MFM capacitor of tetragonal (P4mm) KNbO<sub>3</sub> (001) with its TiN(001) top and bottom electrodes shorted, 17 cation planes thick, ending in NbO2, rock-salt TiN strained to fit the film, abrupt single-domain model by TASK on r2SCAN+rVV10 geometries (remark: the same calculation in r2SCAN+rVV10 missed its lab check; the electrode is strained by up to 6.0%; sensitive to the k-mesh; carriers spilled into the film in r2SCAN+rVV10, so barriers and fields reflect a pinned band edge, not the interface; includes any change in the interface's bonding) => ΔΦ<sub>B</sub> for electrons (P away from electrode − P toward electrode) 0.04 eV
a shorted capacitor of polar (Pca21) ZrO2 (001) between Ag(111) electrodes, 8 cation planes thick, fcc Ag strained to fit the film, abrupt single-domain model, polarization counted from cubic fluorite by r2SCAN+rVV10 (remark: this method missed its lab check; the electrode is strained by up to 5.3%; includes any change in the interface's bonding) => ΔΦ<sub>B</sub> for electrons (P away from electrode − P toward electrode) 0.08 eV, change in electron Schottky barrier height on polarization reversal, scaled to a thick film (P away from minus toward the electrode) 0.08 eV, effective screening length λ 0.007 Å
short-circuited Rh(110)/wurtzite Al<sub>0.67</sub>Sc<sub>0.33</sub>N(0001)/Rh(110) capacitor, film: 8 cation layers, single domain, alloy ordering: zigzag minority-cation chains, electrodes: FCC Rh strained to film, interfaces: abrupt by TASK on r2SCAN+rVV10 geometries (remark: the same calculation in r2SCAN+rVV10 missed its lab check; the electrode is strained by up to 5.0%; includes any change in the interface's bonding) => ΔΦ<sub>B</sub> for electrons (P away from electrode − P toward electrode) 1.02 eV
a shorted capacitor of wurtzite Al0.67Sc0.33N (0001) between Pt(111) electrodes, 8 cation planes thick, ordered alloy with zigzag chains of the rarer cation, fcc Pt strained to fit the film, single domain, with 1 N added for each outermost cation at its top interface, at the bottom electrode by PBEsol on r2SCAN+rVV10 geometries (remark: the same calculation in r2SCAN+rVV10 missed its lab check; an interface reacted; includes any change in the interface's bonding) => ΔΦ<sub>B</sub> for electrons (P away from electrode − P toward electrode) -0.34 eV
a shorted capacitor of wurtzite AlN (0001) between VO2-ended SrVO3(001) electrodes, 8 cation planes thick, cubic perovskite SrVO3 strained to fit the film, abrupt single-domain model by LDA on r2SCAN+rVV10 geometries (remark: the same calculation in r2SCAN+rVV10 missed its lab check; an electrode reconstructed; sensitive to spin; includes any change in the interface's bonding) => ΔΦ<sub>B</sub> for electrons (P away from electrode − P toward electrode) 1.53 eV
short-circuited Pd(110)/wurtzite AlN(0001)/Pd(110) capacitor, monodomain ferroelectric 8 cation layers thick, fcc Pd constrained to its in-plane lattice, abrupt interfaces by RPBE on r2SCAN+rVV10 geometries (remark: the same calculation in r2SCAN+rVV10 missed its lab check; includes any change in the interface's bonding) => ΔΦ<sub>B</sub> for electrons (P away from electrode − P toward electrode) 0.82 eV
ferroelectric o-phase (Pca21) Hf<sub>0.5</sub>Zr<sub>0.5</sub>O<sub>2</sub> (111) layer between two grounded Ru (0001) contacts, 6 cation planes thick, ordered alloy, hcp Ru strained to fit the film, abrupt single-domain model, polarization counted from cubic fluorite, with Nb in place of all the outermost cations and 1/2 O added for each outermost cation at its top interface, at the top electrode by LDA on r2SCAN+rVV10 geometries (remark: the same calculation in r2SCAN+rVV10 missed its lab check; includes any change in the interface's bonding) => ΔΦ<sub>B</sub> for electrons (P away from electrode − P toward electrode) -0.29 eV
(001)-oriented ferroelectric PbTiO<sub>3</sub> film (P4mm) sandwiched between short-circuited iridium-terminated IrAl(001) electrodes, 16 cation planes thick, ending in TiO2 below and PbO above, CsCl-type IrAl strained to fit the film, abrupt single-domain model, at the bottom electrode by PBEsol on r2SCAN+rVV10 geometries (remark: the same calculation in r2SCAN+rVV10 missed its lab check; the electrode is strained by up to 8.3%; carriers spilled into the film in r2SCAN+rVV10, so barriers and fields reflect a pinned band edge, not the interface; includes any change in the interface's bonding) => ΔΦ<sub>B</sub> for electrons (P away from electrode − P toward electrode) 0.86 eV
a shorted capacitor of polar (Pca21) ZrO2 (001) between Mo-ended MoN(0001) electrodes, 8 cation planes thick, NiAs-type MoN strained to fit the film, abrupt single-domain model, polarization counted from cubic fluorite by LDA on r2SCAN+rVV10 geometries (remark: the same calculation in r2SCAN+rVV10 missed its lab check; the electrode is strained by up to 7.6%; includes any change in the interface's bonding) => ΔΦ<sub>B</sub> for electrons (P away from electrode − P toward electrode) -0.66 eV
ferroelectric o-phase (Pca21) Hf<sub>0.5</sub>Zr<sub>0.5</sub>O<sub>2</sub> (001) layer between two grounded Mo (110) contacts, 8 cation planes thick, ordered alloy, bcc Mo strained to fit the film, abrupt single-domain model, polarization counted from cubic fluorite, with Al in place of all the outermost cations and 1/2 O removed for each outermost cation at its top interface, at the bottom electrode by PBEsol on r2SCAN+rVV10 geometries (remark: the same calculation in r2SCAN+rVV10 missed its lab check; includes any change in the interface's bonding) => ΔΦ<sub>B</sub> for electrons (P away from electrode − P toward electrode) 0.10 eV
MFM capacitor at 0 V (ferroelectric: tetragonal P4mm PbTiO<sub>3</sub> (001), both electrodes: Pt (001)), 17 cation planes thick, ending in PbO, fcc Pt strained to fit the film, single domain, with Ba in place of all the outermost cations at its top interface, at the bottom electrode by PBEsol with a finer k-mesh on r2SCAN+rVV10 geometries (remark: the same calculation in r2SCAN+rVV10 missed its lab check; carriers spilled into the film in r2SCAN+rVV10, so barriers and fields reflect a pinned band edge, not the interface; an interface reacted; includes any change in the interface's bonding) => ΔΦ<sub>B</sub> for electrons (P away from electrode − P toward electrode) 0.22 eV
shorted HfO<sub>2</sub>-based FeCAP (Pca21 phase, (001) orientation) with NiSi<sub>2</sub>(001) electrodes terminated by nickel, ferroelectric: 8 cation layers, single domain, electrodes: fluorite-type NiSi<sub>2</sub> strained to the ferroelectric, interfaces: abrupt, polarization reference: cubic fluorite by RPBE on r2SCAN+rVV10 geometries (remark: the same calculation in r2SCAN+rVV10 missed its lab check; the electrode is strained by up to 6.7%; includes any change in the interface's bonding) => ΔΦ<sub>B</sub> for electrons (P away from electrode − P toward electrode) -0.14 eV